DFT results

NbMo8 (I4/mmm) by MACE-MPA-0 (machine-learned potential) => energy of formation -0.04 eV per atom
AuSnBi (#107) by rev-vdW-DF2 => energy of formation -0.03 eV per atom
Nb₂Cr₂CN₂ (#44) by r2SCAN+rVV10 (remark: doubtful: it includes the strain energy of another functional's geometry) => energy of formation -0.65 eV per atom
TiRuAl (Amm2) by r2SCAN+rVV10 (remark: doubtful: it includes the strain energy of another functional's geometry) => energy of formation -0.46 eV per atom
Ba3HfMn2O9 (P3m1) by GGA-PBEsol => energy of formation -2.73 eV per atom
Nb₃VCr₂Co₂ (#65) by GGA-PBEsol => energy of formation -0.06 eV per atom
ZrGeSi₄N₈ (#82) by BEEF-vdW => energy of formation -0.79 eV per atom
TiPtAl₂ (#11) by r2SCAN+rVV10 => energy of formation -0.72 eV per atom